Calculated properties

Calculations on the reaction O-H* + MoCp2H2 → O-MoH2(C5H5)* + CpH (MoCp2H2 = bis(cyclopentadienyl)dihydridomolybdenum) on methylated a-SiO$_{2}$ (SiOCH model) with 2.8 Si-CH$_{3}$ and 1.4 OH per nm² (slab cell with a surface area of 1.45 nm²) with r2SCAN+rVV10 (remark: one patch of a glass that a learned potential made; the slab may have a lower form) yield a d$_{TS}$(H–C) of the bond formed in the reaction of 1.16 angstrom, a d$_{TS}$(Mo–O) of the bond formed in the reaction of 2.88 angstrom, an O–H separation at the saddle point for the bond that breaks of 1.76 angstrom, a smallest of the 5 scissile molybdenum–carbon bond distances at the transition state of 2.21 angstrom, a longest molybdenum–carbon distance in the transition state among the 5 such bonds broken in the reaction of 2.38 angstrom and a lower bound on the saddle-point imaginary frequency of 230 cm-1.

Calculations on the reaction O-H* + Ru(tmm)(CO)3 → O-Ru(CO)3(tmm·H)* (Ru(tmm)(CO)3 = tricarbonyl(trimethylenemethane)ruthenium) on β-phase Si$_{3}$N$_{4}$(0001) covered by 6.0 OH and 6.0 NH per nm² (slab cell with a surface area of 1.50 nm²) with r2SCAN+rVV10 (remark: the slab has a lower form) yield a d$_{TS}$(H–C) of the bond formed in the reaction of 1.27 angstrom, a d$_{TS}$(Ru–O) of the bond formed in the reaction of 3.11 angstrom, an O–H separation at the saddle point for the bond that breaks of 1.52 angstrom, a lower bound on the saddle-point imaginary frequency of 490 cm-1 and a ΔE$_{ZPE}$ of the transition state with respect to the isolated reactants of -0.10 eV.